[r2SCAN on r2SCAN+rVV10 geometries] (101) surface of α-cristobalite SiO₂ with a single-silanol density of 4.9 nm⁻², C atom (in C2H3Cl2HfO2; bonded to 2 O and C) of the adsorbed product of the step O-HfCl3* + AcOH → O-HfCl2(OAc)* + HCl (earlier: HfCl4 binds at O-H and loses Cl as HCl), surface coverage 0.61 nm⁻² (remark: the product may have lower forms; less sure, as electrons probably drifted into a level that the hole pulls down): Bader charge on core-ionised C, counting the hole's positive charge = 0.43 e, ΔN_Bader of the adsorbate (core-hole state minus ground state, overestimates charge transfer) = 0.14
[r2SCAN on r2SCAN+rVV10 geometries] hydroxyl-terminated beta-Ga₂O₃ (010) surface carrying 5.8 OH/nm² at terminal sites and 5.8 OH/nm² at bridging sites, C atom (in C4H10GaO3; bonded to 2 H, C and Ga; C-C 1.51 Å, C-Ga 1.98 Å) of the adsorbed product of the step O-GaEt2* + O3 → O-GaEt(CH2CH2-OOOH)* (earlier: GaEt3 binds at O-H and loses Et as C2H6), surface coverage 0.73 nm⁻² (remark: the product may have lower forms): ground-state partial charge on C from Bader analysis = -0.29 e, Bader charge on core-ionised C, counting the hole's positive charge = -1.15 e, ΔN_Bader of the adsorbate (core-hole state minus ground state, overestimates charge transfer) = 0.16
[r2SCAN on r2SCAN+rVV10 geometries] beta-Si₃N₄ (0001) (clean surface), C atom (bonded to 3 H and C; C-C 1.52 Å) of intact adsorbed GaEt3, surface coverage 0.67 nm⁻² (remark: the surface is metastable, as it has a lower form; partly dissociated, with a bond stretched by over 18%; at best metastable, as a reacted form is lower): ground-state partial charge on C from Bader analysis = 0.02 e, Bader charge on core-ionised C, counting the hole's positive charge = -1.07 e, ΔN_Bader of the adsorbate (core-hole state minus ground state, overestimates charge transfer) = 0.20
[r2SCAN on r2SCAN+rVV10 geometries] hydroxylated anatase TiO₂(001) at a terminal OH coverage of 4.7 nm⁻², C atom (in C2H5O; bonded to 2 H, O and C) of the adsorbed product of the step OH* + EtOH → OEt* + H2O, surface coverage 0.78 nm⁻² (remark: the real surface's full reconstruction is left out; the product may have lower forms): ground-state partial charge on C from Bader analysis = 0.48 e, Bader charge on core-ionised C, counting the hole's positive charge = -0.56 e, ΔN_Bader of the adsorbate (core-hole state minus ground state, overestimates charge transfer) = 0.22